Calculated properties

| crystal | space group | case | measured | theory | result |
|---|---|---|---|---|---|
| CdLa2P2Te | #187 | - | - | PET-OMat-S (machine-learned potential) | lowest optical phonon at the zone centre (negative if imaginary) 36.76 cm⁻¹ |
| ordered In0.5Al0.5P0.5Sb0.5 | #25 | under uniaxial strain of -1.2% in the [001] direction | - | DFT-PBEsol | lowest optical phonon at the zone centre (negative if imaginary) 61.37 cm⁻¹ |
| Pb3Zr2O7 | I4/mmm | - | - | DFT-PBE | lowest optical phonon at the zone centre (negative if imaginary) -106.9 cm⁻¹ |
| cubic molybdenum trioxide | - | - | - | PET-OMAD-S (machine-learned potential) | lowest optical phonon at the zone centre (negative if imaginary) -290.5 cm⁻¹ |
| ZrTi5N6 | #12 | - | - | PET-OMAD-S (machine-learned potential) | lowest optical phonon at the zone centre (negative if imaginary) 160.6 cm⁻¹ |
| ZnO | P4/nmm | - | - | PBE+D3(BJ) | lowest optical phonon at the zone centre (negative if imaginary) -199.6 cm⁻¹ |
| pyrite iridium oxide | - | - | - | PW91 | lowest optical phonon at the zone centre (negative if imaginary) 183.6 cm⁻¹ |
| In2GaPAs2 | #156 | - | - | DFT-r2SCAN | lowest optical phonon at the zone centre (negative if imaginary) 32.04 cm⁻¹ |
| ordered Ge0.5Si0.5O2 | #65 | +3% uniaxial deformation along [010], cell otherwise fixed | - | DFT-PBEsol | lowest optical phonon at the zone centre (negative if imaginary) 184.0 cm⁻¹; mean electronic relative permittivity 3.975 |
| ordered Cd0.5Zn0.5O | #156 | - | - | DFT (LDA) | lowest optical phonon at the zone centre (negative if imaginary) 45.65 cm⁻¹ |
| RhAl2 | #225 | - | - | DFT (LDA) | lowest optical phonon at the zone centre (negative if imaginary) 255.2 cm⁻¹ |
| tetragonal SrHfO3 | I4/mcm | - | - | vdW-DF | lowest optical phonon at the zone centre (negative if imaginary) -82.35 cm⁻¹ |
| HfO2 (hafnium oxide) | #137 | under uniaxial strain of -0.8% in the [100] direction | unstrained HfO2 (phase not stated): electronic permittivity 4 (refractive index squared), refractive index 1.95 (infrared) | DFT-PBEsol | lowest optical phonon at the zone centre (negative if imaginary) 56.14 cm⁻¹; mean electronic relative permittivity 5.179; long-wavelength refractive index (mean over directions) 2.276 |
| NiAs-type SnCu | - | under uniaxial strain of +0.5% in the [0001] direction | - | PET-MAD-S 1.6 (machine-learned potential) | lowest optical phonon at the zone centre (negative if imaginary) 100.2 cm⁻¹ |
| rock-salt magnesium oxide | - | under uniaxial strain of +1.5% in the [110] direction | unstrained MgO (Fm-3m): electronic permittivity 3 (square of refractive index), refractive index 1.737 (polycrystal, at 587.6 nm, hot-pressed, Irtran 5) | DFT-PBE | lowest optical phonon at the zone centre (negative if imaginary) 349.4 cm⁻¹; mean electronic relative permittivity 3.177; long-wavelength refractive index (mean over directions) 1.782 |
| NbWS4 | - | 2D slab | - | GFN1-xTB (tight binding) | lowest optical phonon at the zone centre (negative if imaginary) 107.7 cm⁻¹ |